a single C adatom on the Ta(100) surface was studied in r²SCAN+rVV10, where its distance to the closest Ta atom at the energetically most favorable site equals 2.20 angstrom, its vertical distance above the outermost atom of the clean surface, at the minimum-energy site equals 0.61 angstrom, its q_Bader at the most stable adsorption site equals -1.85 e and its magnitude of the adatom's Hirshfeld magnetic moment (spin only) at the lowest-energy site equals 0.00 Bohr magnetons.